Calculated properties

When Al3InAsSb3 (R3m) is calculated with DFT (PBEsol), the CBM effective mass is 0.14 m_e.
We ran r2SCAN meta-GGA on Pb3Sn2Se2S3 (C2/m, monoclinic) (remark: doubtful: the gap is so narrow that the bands may be inverted) and found that its CBM effective mass is 0.11 m_e.